We ran PBE0-D3(BJ)//ωB97X-D3(BJ) on the gas-phase dissociative ionization e⁻ + CH3CO → CH2=C=O + H⁺ + 2 e⁻ (parent molecule: acetyl radical) (remark: not checked against measurements) and found that its thermochemical threshold at 0 K is 15.42 eV. We ran B2GP-PLYP-D3(BJ)//ωB97X-D3(BJ) on the gas-phase ion-pair formation e⁻ + ZnEt(SiMe3) → Zn(SiMe3)⁺ + C2H5⁻ + e⁻ (remark: not checked against measurements) and found that its thermochemical threshold at 0 K is 8.83 eV. We ran r²SCAN-D4//ωB97X-D3(BJ) on the gas-phase dissociative electron attachment e⁻ + Al(iPr) → Al + iPr⁻ (remark: not checked against measurements) and found that its thermochemical threshold at 0 K is 2.68 eV. When the gas-phase dissociative electron attachment e⁻ + HfH(NMe2) → HfH + NMe2⁻ is calculated with ωB97M-V//ωB97X-D3(BJ) (remark: not checked against measurements; the spin-orbit correction may lower a closed shell slightly too much), the thermochemical threshold at 0 K is 3.55 eV. We ran PBE0-D3(BJ)//ωB97X-D3(BJ) on the gas-phase dissociative electron attachment e⁻ + Sn(allyl)Me3 → SnMe3⁻ + allyl (remark: not checked against measurements) and found that its thermochemical threshold at 0 K is 0.75 eV. We ran CCSD(T)//ωB97X-D3(BJ) on the gas-phase dissociative electron attachment e⁻ + Al(iPr)Cl2 → AlCl2 + iPr⁻ (remark: not checked against measurements) and found that its thermochemical threshold at 0 K is 3.39 eV. We ran PBE0-D3(BJ)//ωB97X-D3(BJ) on the gas-phase dissociative electron attachment e⁻ + MoOCl(NEtMe) → MoOCl⁻ + NEtMe (remark: not checked against measurements; a ground state's spin is unsure) and found that its thermochemical threshold at 0 K is 2.01 eV. We ran ωB97M-V//ωB97X-D3(BJ) on the gas-phase dissociative electron attachment e⁻ + GeMe3(NMe2) → GeMe3 + NMe2⁻ (remark: not checked against measurements) and found that its thermochemical threshold at 0 K is 2.76 eV. We ran ωB97M-V//ωB97X-D3(BJ) on the reaction Ge(SH)2(g) + e⁻ → Ge(SH)⁺(g) + SH(g) + 2e⁻ (remark: not checked against measurements) and found that its thermochemical threshold at 0 K is 10.50 eV. We ran ωB97M-V//ωB97X-D3(BJ) on the reaction SnH(NH2)2(g) + e⁻ → Sn(NH2)2⁺(g) + H(g) + 2e⁻ (remark: not checked against measurements) and found that its thermochemical threshold at 0 K is 9.54 eV. We ran CCSD(T)//ωB97X-D3(BJ) on the reaction CoFCl(g) + e⁻ → CoCl⁺(g) + F(g) + 2e⁻ (remark: not checked against measurements) and found that its thermochemical threshold at 0 K is 13.87 eV. We ran CCSD(T)//ωB97X-D3(BJ) on the reaction MoO(NH2)2(g) + e⁻ → MoO(NH2)⁺(g) + NH2⁻(g) + e⁻ (remark: not checked against measurements; some of this molecule's thresholds have a large triples correction; a ground state's spin is unsure) and found that its thermochemical threshold at 0 K is 10.67 eV. When the electron-induced ionization and fragmentation of an isolated In(OSiH3) molecule into atomic indium and a rearranged SiH3O⁺ ion (2 outgoing electrons) is calculated with ωB97M-V//ωB97X-D3(BJ) (remark: not checked against measurements), the thermochemical threshold at 0 K is 10.51 eV. We ran r²SCAN-D4//ωB97X-D3(BJ) on the gas-phase dissociative electron attachment e⁻ + ReO2Me → Re(O)Me + O⁻ (remark: not checked against measurements) and found that its thermochemical threshold at 0 K is 5.62 eV. When the gas-phase dissociative ionization e⁻ + Te(SMe)2 → Te(SMe) + SMe⁺ + 2 e⁻ is calculated with PBE0-D3(BJ)//ωB97X-D3(BJ) (remark: not checked against measurements), the thermochemical threshold at 0 K is 11.24 eV. We ran ωB97M-V//ωB97X-D3(BJ) on the gas-phase dissociative electron attachment e⁻ + GaH(OiPr) → GaH + OiPr⁻ (remark: not checked against measurements) and found that its thermochemical threshold at 0 K is 0.56 eV.